crystal  case  theory  remark  nuclear quadrupole coupling constant C_Q of ⁶⁷Zn [MHz]
low-density amorphous InGaZnO₄ (5.24 g/cm³)  Zn atom (bonded to 3 O at 1.87 to 1.96 Å), defect-free quenched configuration #3  r2SCAN with semicore states  such values missed their lab check; a learned potential made the glass  48.7